DFT results

C_Si at the coincidence-site interface between C54 TiSi2(001) and TiN(111) terminated by Ti, substituting at Si site lying 0.2 Å from the interface plane, 1 solute per 1.38 nm² of interface area, 7:19 surface unit-cell matching, 4.2° relative rotation, TiN strains -3.1% and -3.6%, a ≤ b ≤ c axis order by r²SCAN (remark: not checked against measurements; an idealized interface, with no sites tried inside the TiN; may not be fully relaxed; the host has moments that may be an artifact; the interface was relaxed in a higher electronic state) => segregation energy from its most stable form, off the lattice sites beside an empty Si site, in bulk TiSi2 (negative if bound) -1.78 eV
C substituting for Si at the coherent interface of C54 TiSi2(001) with O-terminated α-quartz SiO2(0001), substituting for Si 1.3 Å from the interface plane, one solute atom per 0.59 nm², matched at 1:1 surface cells, rotated by 0.1°, SiO2 strained by -2.9% and -3.4%, with a the shortest axis and c the longest by r²SCAN (remark: not checked against measurements; an idealized interface, with no sites tried inside the SiO2; the solute relaxes over 1 Å off that site) => segregation energy from its most stable form, off the lattice sites beside an empty Si site, in bulk TiSi2 (negative if bound) -2.70 eV